First-principles data

Si3N4, primary N recoil, β-Si3N4, site on a C_3 axis, CN = 3 (Si), 182-atom cell, T = 0 K, initial velocity ≈3° from antiparallel to one PKA→neighbor bond, 58° from parallel to a PKA→neighbor bond, 92° from c, impact parameter b = 1.2 Å to N at 2.5 Å along the path / r2SCAN molecular dynamics (remark: not checked against measurements; from the kinematics of one head-on collision with a free atom) / minimum Xe ion energy to give the threshold recoil (for any lasting damage) 47.1 eV / minimum electron energy to give the threshold recoil (for any lasting damage) 95.7 keV